formula, symmetry, theory, volume per atom [Å^3/atom]
CaPtSiGe2, I4mm, PBEsol, 19
Sc2Ni2Zn, Immm, r2SCAN, 16